First-principles data

formula  system  method  remark  E_B, positive when bound, relative to interstitial H 4.9 Å deep in amorphous InGa3Zn2O8, E_F = E_CBM of amorphous InGa3Zn2O8 [eV]
N substituting for O, with H added, near the a-HfO2/a-InGa3Zn2O8 interface  0.6 Å from interface 1 on the amorphous InGa3Zn2O8 side  HSE06  one site in one model; not checked against measurements  1.17